Calculated properties

[DFT-r2SCAN] Rb₂AgLuF₆ [#225]: formation energy = -3.17 eV/atom
[DFT-r2SCAN] Cu₃Ag₂Al₈ [#65]: formation energy = -0.09 eV/atom
[DFT-r2SCAN] HfPtSi [F-43m]: formation energy = -1.11 eV/atom
[DFT-r2SCAN] K₂ZnCl₂F₂ [#139]: formation energy = -2.40 eV/atom